Computed values

[PET-OMat-S (machine-learned potential)] In1 Sb1 (space group No. 63), substitutional cadmium impurity at the indium site (Cd_{In}) (next to 6 Sb), 1 in 12: substitution energy = 0.0 eV
[SevenNet-l3i5 (machine-learned potential)] Hf2CH (space group No. 166), substitutional nitrogen impurity at the carbon site (N_{C}), 1 in 7: substitution energy = -1.6 eV
[PET-MAD-S 1.6 (machine-learned potential)] 1T-TaSe2 (space group No. 164), substitutional titanium impurity at the tantalum site (Ti_{Ta}), under -3% of biaxial strain in the (0001) plane, 1 in 9 (remark: doubtful: it includes the strain energy of another functional's geometry): substitution energy = -1.2 eV
[PBEsol] beta-PdCu, substitutional nickel impurity at the copper site (Ni_{Cu}), 1 in 16: substitution energy = 0.5 eV
[rVV10] Pb3BrI5 (space group P3m1), Te substituting for I (site 1 of 5), 1 in 20: substitution energy = 2.1 eV
[r2SCAN] ordered PbS0.2Se0.8 (space group No. 12), substitutional gallium impurity at the lead site (Ga_{Pb}) (site 1 of 3), 1 in 15: substitution energy = 1.3 eV
[PBEsol] ordered W0.75Mo0.25Si2 (space group No. 10), substitutional manganese impurity at the tungsten site (Mn_{W}) (site 1 of 2), 1 in 6: substitution energy = 0.5 eV
[PBE] HfTi2C3 (space group P-3m1), Sc substituting for Hf, 1 in 4: substitution energy = 1.1 eV
[PBE] Ti2Ga (space group P63/mmc), Sn substituting for Ga, 1 in 12: substitution energy = 0.3 eV
[r2SCAN+rVV10] Nb1 S4 W1 (space group No. 187), substitutional bismuth impurity at the niobium site (Bi_{Nb}), 1 in 4: substitution energy = 5.5 eV
[PBE+D3(BJ)] Nb1 S3 Se1 W1 (space group No. 156), substitutional phosphorus impurity at the sulfur site (P_{S}) (site 2 of 3), 1 in 12: substitution energy = 1.8 eV
[PET-MAD-S 1.6 (machine-learned potential)] NbSiC2 (space group P3m1), P substituting for C (site 1 of 6), 1 in 18: substitution energy = 0.2 eV
[AM05] RhAl2 (space group Fm-3m), Si substituting for Al, 1 in 16 (remark: doubtful): substitution energy = -0.2 eV
[PET-MAD-S 1.6 (machine-learned potential)] Hf2 N3 Ti1 (space group No. 139), substitutional zirconium impurity at the hafnium site (Zr_{Hf}), 1 in 10: substitution energy = 0.0 eV
[PBE] Mo (space group Im-3m), W substituting for Mo, 1 in 32: substitution energy = 0.0 eV
[r2SCAN] 2H-SiC (space group P63mc), N substituting for C, 1 in 18: substitution energy = 0.8 eV
[PBEsol] BaCaTi2O6 (space group Pmm2), Pb substituting for Ca, 1 in 4 (remark: doubtful: it includes the strain energy of another functional's geometry): substitution energy = 4.2 eV
[SevenNet-0 (machine-learned potential)] C3 Pb1 Si2 (space group No. 44), substitutional phosphorus impurity at the silicon site (P_{Si}), 1 in 10: substitution energy = 0.2 eV
[PET-OMat-S (machine-learned potential)] Nb1 P1 (space group No. 44), substitutional selenium impurity at the phosphorus site (Se_{P}) (site 1 of 2), under +0.75% of biaxial strain in the (100) plane, 1 in 18: substitution energy = 0.5 eV
[PBE+D3(BJ)] Sb2 Se1 Te2 (space group No. 12), substitutional iodine impurity at the tellurium site (I_{Te}) (6-fold site), 1 in 12: substitution energy = -0.1 eV
[PBE] Mo1 N4 Nb1 Zr2 (space group No. 25), substitutional lead impurity at the niobium site (Pb_{Nb}), 1 in 4 (remark: doubtful: it includes the strain energy of another functional's geometry): substitution energy = 4.1 eV
[AM05] SnSi3Ge4 (space group P3m1), P substituting for Ge (site 3 of 4), 1 in 16 (remark: doubtful: it includes the strain energy of another functional's geometry): substitution energy = 0.4 eV
[SevenNet-l3i5 (machine-learned potential)] W (space group No. 229), substitutional molybdenum (Mo_{W}), 1 in 32: substitution energy = -0.1 eV
[PBEsol] Co3 Ni1 Si8 (space group No. 221), substitutional germanium impurity at the silicon site (Ge_{Si}), 1 in 16 (remark: doubtful: it includes the strain energy of another functional's geometry): substitution energy = 0.7 eV
[PBE] ordered Ba0.75Sr0.25Si2 (space group No. 155), substitutional germanium impurity at the silicon site (Ge_{Si}) (site 2 of 2), 1 in 16 (remark: doubtful: it includes the strain energy of another functional's geometry): substitution energy = -0.1 eV
[AM05] CsCaH3 (space group R-3m), Y substituting for Ca, under -1% of biaxial strain in the (111) plane (on the ordered crystal's own axes), 1 in 7 (remark: doubtful: it includes the strain energy of another functional's geometry): substitution energy = 0.9 eV
[PBE] C6 Ge1 Si5 (space group No. 156), substitutional nitrogen impurity at the carbon site (N_{C}) (site 5 of 6), 1 in 24 (remark: doubtful: it includes the strain energy of another functional's geometry): substitution energy = 0.0 eV
[PBEsol] Pd1 Pt1 S1 Se3 (space group No. 4), substitutional chlorine impurity at the sulfur site (Cl_{S}), 1 in 4 (remark: doubtful: it includes the strain energy of another functional's geometry): substitution energy = 0.4 eV
[PET-OMat-S (machine-learned potential)] C2 Mo1 Si1 (space group No. 115), substitutional gallium impurity at the molybdenum site (Ga_{Mo}), 1 in 8: substitution energy = -0.9 eV
[PET-OMat-S (machine-learned potential)] delafossite YCuO2 (space group R-3m), Pb substituting for Cu, 1 in 7: substitution energy = 0.9 eV
[PBE] C11b WSi2, substitutional titanium impurity at the tungsten site (Ti_{W}), under +2% of biaxial strain in the (001) plane, 1 in 9 (remark: doubtful: it includes the strain energy of another functional's geometry): substitution energy = -0.4 eV
[PBEsol] Al2 N1 P1 (space group No. 160), substitutional sulfur impurity at the phosphorus site (S_{P}), 1 in 7 (remark: doubtful): substitution energy = -1.1 eV